Computed values

LaCoNi₄ (Cmmm, No. 65) by PBEsol → enthalpy of formation -0.20 eV atom⁻¹ [expt.: LaCoNi4 (CaCu5 type, P6/mmm): formation enthalpy -147.3 kJ/mol (298 K)]
V₄C₃N (Pm3̄m, No. 221), point defect Vac_{C}×, 32-atom supercell by PBEsol → electronic DOS in a window of about ±0.4 eV centered on the Fermi energy 0.611 states/eV per atom
PdNb2Se3S3, sheet by PET-OMat-S (machine-learned potential) → enthalpy of mixing from the two-dimensional end members PdNb₂S₆ and PdNb₂Se₆ of the same structure type 0.227 meV per atom
1T-NiTe₂ by PBE → electronic DOS in a window of about ±0.4 eV centered on the Fermi energy 0.543 states/eV per atom
IrNiCuAl3 (P4mm) by BLYP → calculated electronic band gap 0.00 eV
ZnS, (110) film, about 10 Å thick by PBE → ionization potential (IP) 6.00 eV
NaZnSb (P4/nmm), (100) surface, 8.8 Å film by PBEsol → mean nearest-neighbour (NN) spacing 2.811 Å, film thickness (nucleus to nucleus) 6.784 Å, minimum distance between any two atoms 2.597 Å
ZrGeTe4 (Cmc21), (110) surface, 7.7 Å film by PBE → ionization potential (IP) 4.72 eV